Simulation summary

We ran OFR2 on Ba2FeRuO6 (Fm-3m) and found that its calculated energy gap is 0.00 eV.